Simulation summary

DFT-r2SCAN predicts that SrRhSi2 (R-3m) has an ωp of 4.42 eV, a root-mean-square Fermi velocity of 4.98 ×10⁵ m/s, a product of resistivity and mean free path of 13.9 ×10⁻¹⁶ Ω m², a ħω_p,min of 2.64 eV, a largest intraband plasma frequency of 5.08 eV and a product of bulk resistivity and mean free path (ρ0λ) along the optimal axis of 11.2 ×10⁻¹⁶ Ω m².

DFT-r2SCAN gives Co9MnTi2 (R3m, no. 160) an ωp of 2.89 eV, a root-mean-square Fermi velocity of 2.58 ×10⁵ m/s, a product of resistivity and mean free path of 19.4 ×10⁻¹⁶ Ω m², a ħω_p,min of 2.42 eV, a largest intraband plasma frequency of 3.10 eV and a product of bulk resistivity and mean free path (ρ0λ) along the optimal axis of 17.1 ×10⁻¹⁶ Ω m².

DFT-r2SCAN predicts that Au3InPd2 (Fddd, no. 70) has an ωp of 6.96 eV, a root-mean-square Fermi velocity of 10.4 ×10⁵ m/s, a product of resistivity and mean free path of 10.8 ×10⁻¹⁶ Ω m², a ħω_p,min of 6.18 eV, a largest intraband plasma frequency of 7.55 eV and a product of bulk resistivity and mean free path (ρ0λ) along the optimal axis of 9.27 ×10⁻¹⁶ Ω m².

DFT-r2SCAN predicts that AlFe (Cm, no. 8) has an ωp of 2.42 eV, a root-mean-square Fermi velocity of 2.85 ×10⁵ m/s, a product of resistivity and mean free path of 25.8 ×10⁻¹⁶ Ω m², a ħω_p,min of 1.56 eV, a largest intraband plasma frequency of 3.23 eV and a product of bulk resistivity and mean free path (ρ0λ) along the optimal axis of 15.4 ×10⁻¹⁶ Ω m².

DFT-r2SCAN predicts that AgAu3Cu4 (I4/mmm, no. 139) has an ωp of 8.09 eV, a root-mean-square Fermi velocity of 11.4 ×10⁵ m/s and a product of resistivity and mean free path of 8.85 ×10⁻¹⁶ Ω m².

DFT-r2SCAN predicts that GaNi2Y2 (Cmmm, no. 65) has an ωp of 4.48 eV, a root-mean-square Fermi velocity of 5.26 ×10⁵ m/s, a product of resistivity and mean free path of 13.4 ×10⁻¹⁶ Ω m², a ħω_p,min of 3.08 eV, a largest intraband plasma frequency of 5.25 eV and a product of bulk resistivity and mean free path (ρ0λ) along the optimal axis of 9.48 ×10⁻¹⁶ Ω m².

DFT-r2SCAN gives AlAsV6 (Pm-3, no. 200) an ωp of 3.13 eV, a root-mean-square Fermi velocity of 2.03 ×10⁵ m/s, a product of resistivity and mean free path of 11.0 ×10⁻¹⁶ Ω m² and a degree of transport spin polarisation of -29 %.

DFT-r2SCAN predicts that Cu5In2Sr (Immm, no. 71) has an ωp of 5.62 eV, a root-mean-square Fermi velocity of 8.07 ×10⁵ m/s, a product of resistivity and mean free path of 13.1 ×10⁻¹⁶ Ω m², a ħω_p,min of 5.22 eV, a largest intraband plasma frequency of 5.83 eV and a product of bulk resistivity and mean free path (ρ0λ) along the optimal axis of 12.1 ×10⁻¹⁶ Ω m².